DFT results

compound; case; method; remark; result
amorphous InGaZnO4 (cooled at 3 K/ps); "In atom (neighbours O at 2.09, 2.11, 2.11, 2.16 and 2.39 Å; nearest metal Zn at 3.13 Å; 3.92 Å from the defect) at interstitial H (charge +1; as a hydroxyl; nearest metals Zn at 2.3 Å, Ga at 2.4 Å, Zn at 2.4 Å, In at 2.6 Å and Zn at 2.7 Å)"; r2SCAN meta-GGA; "such values missed their lab check, which had only other elements; a learned potential made the glass; the sign means little, as η is near 1"; "quadrupole coupling constant C_Q of ¹¹⁵In 248 MHz; asymmetry parameter of the nuclear quadrupole interaction 0.99"
amorphous-phase In2O3; "In atom (bonded to 6 O; 3.90 Å from the defect) at interstitial H (charge -1; as a hydroxyl; nearest metals In at 2.6 Å, In at 2.7 Å, In at 3.0 Å, In at 3.1 Å and In at 3.2 Å)"; LAK on r²SCAN geometries; "such values missed their lab check, which had only other elements; a learned potential made the glass; it may ionize in a larger cell; metals trap two of the electrons, and in HSE06 such forms are almost never as stable as charge +1; includes a lasting rearrangement of the glass"; quadrupole coupling constant C_Q of ¹¹⁵In 130 MHz
amorphous InGaZnO_x (In/Ga/Zn molar ratio 5/1/3); "In atom (neighbours O at 2.03, 2.03, 2.09, 2.34 and 2.40 Å; nearest metal Ga at 3.03 Å; 3.08 Å from the defect) at interstitial H (charge +1; as a hydroxyl; nearest metals Zn at 2.4 Å, In at 2.7 Å, In at 2.9 Å, In at 2.9 Å and In at 2.9 Å)"; HSE06 on r²SCAN geometries; "such values missed their lab check, which had only other elements; a learned potential made the glass; includes a lasting rearrangement of the glass"; "quadrupole coupling constant C_Q of ¹¹⁵In 379 MHz; asymmetry parameter of the nuclear quadrupole interaction 0.65"
amorphous InGaZnO_x (In/Ga/Zn molar ratio 2/1/1); "In atom (bonded to 5 O; 3.96 Å from the defect) at an O vacancy holding one H (charge +1; as H on metal; the missing O was bonded to 1 In, 1 Ga and 1 Zn; nearest metals Ga at 1.8 Å, In at 2.3 Å, Zn at 2.6 Å, Ga at 3.3 Å and Zn at 3.5 Å)"; HSE06 on r²SCAN geometries; "such values missed their lab check, which had only other elements; a learned potential made the glass"; quadrupole coupling constant C_Q of ¹¹⁵In -368 MHz
a-InGaO (In:Ga = 2:1); "In atom (bonded to 6 O; 3.08 Å from the defect) at interstitial H (charge -1; as a hydroxyl; nearest metals In at 2.4 Å, In at 2.5 Å, In at 2.6 Å, Ga at 2.8 Å and In at 3.1 Å)"; r2SCAN meta-GGA; "such values missed their lab check, which had only other elements; a learned potential made the glass; the structure isn't a minimum in HSE06; it may ionize in a larger cell; metals trap two of the electrons, and in HSE06 such forms are almost never as stable as charge +1"; "quadrupole coupling constant C_Q of ¹¹⁵In 235 MHz; asymmetry parameter of the nuclear quadrupole interaction 0.26"